DFT results

We ran hybrid DFT (HSE06) on the (11-20) surface of CdTiTeO6 [P312] (7.7 Å film) and found that its electron affinity is 4.83 eV. In experiments on AgBr (Fm-3m), the electron affinity is 3.5 eV. When the rock-salt AgBr(110) surface (t_film = 14.0 Å) is calculated with HSE06@PBE, the electron affinity is 4.44 eV.